Formula; Space group; Case; Functional; Cell volume per atom [A^3/atom]
ordered Cd0.6Zn0.4Se0.8Te0.2; Cm; under an applied pressure of 4 GPa; HISS; 25.5
SbSeY2; R-3m; -; PBEsol; 25.8
MnCo; Pmma; +0.5% biaxial strain in the (001) plane; HSE06; 9.9
Pt3AuZn2; P4/mmm; -; r2SCAN; 14.9
Ga3Al2Bi3Sb2; C2; -; HSE06; 30.8
Cd3Sn2S3Se2; R3m; at 2 GPa; PET-OMAD-S (machine-learned potential); 21.6
barium palladium copper antimonide (Ba2PdCuSb2); P-6m2; -; PET-OMAD-S (machine-learned potential); 28.7
La-Ag compound LaAg5; P6/mmm; -; PET-OMat-S (machine-learned potential); 21.8
As3Ga5N2; R3m; under an applied pressure of 9 GPa; r2SCAN+D3(BJ)-ATM; 16.4
Sr-Pt-Al compound Sr2Pt2Al; Immm; -; PBEsol; 23.2
CsRb3Fe2O4; Amm2; -; HSE06; 24.8
Hg4SSeTe2; I-42m; -; PET-OMat-S+D3(BJ) (machine-learned potential); 31.3